Computed values

## SrHgCl3 (#161)
DFT-PBEsol results
wavenumber of the lowest-lying optical phonon at the Brillouin zone centre (negative if imaginary): -180.3 cm⁻¹

## hafnium(III) nitride (#194)
DFT-r2SCAN results
calculated density: 13.38 g/cm³
mean nearest-neighbor separation: 2.290 Å
unit cell dimension a: 3.142 Å
Hf-site bond length averaged over the 6 nearest neighbours: 2.290 Å
measured: HfN (cubic, Fm-3m): density = 13.9 g/cm³

## Mn3FeSi4 (#146)
SevenNet-l3i5 (machine-learned potential) results
volume per atom: 11.4 Å³/atom

## B20 manganese monogermanide
DFT-PBEsol results
remark: doubtful
D(E) averaged from about 0.2 eV below to about 0.2 eV above EF: 0.652 states/eV per atom